hydroxyl-covered monoclinic HfO$_{2}$(001) with a bridging OH density of 7.6 × 10¹⁴ cm⁻², Hf atom (in C2H6HfN; bonded to N, and to 4 O of the surface) of the adsorbed product of the step O-H* + (O)2Hf(NMe2)2* → (O)3Hf(NMe2)* + HNMe2 (earlier: Hf(NMe2)4 binds at O-H and loses NMe2 as HNMe2, then the grafted group loses NMe2 as HNMe2 to another O-H), coverage 0.95 per nm² by HSE06 ΔSCF on r2SCAN+rVV10 geometries (remark: not checked against measurements; the product may have lower forms; less sure for a transition metal in a compound) => core-level Hf 4f7/2 binding-energy shift (relative to Hf bonded to 4 N in gaseous Hf(NMe2)4) 0.23 eV